Formula & Symmetry & Case & Method & d$_{NN}$(Pd–N) at q = -1 [angstrom] & Displacement of Pd from the lattice site in charge state -1 [angstrom] & d$_{NN}$(Pd–N) at q = -2 [angstrom] & Displacement of Pd from the lattice site in charge state -2 [angstrom] & d$_{NN}$(Pd–N) at q = -3 [angstrom] & Displacement of Pd from the lattice site in charge state -3 [angstrom] \\
\hline
YAl$_3$N$_4$ & Cm & palladium substituting for yttrium (Pd$_{\mathrm{Y}}$), chemically ordered alloy & HSE & 2.11 & 0.11 & 2.08 & 0.50 & 2.08 & 0.67 \\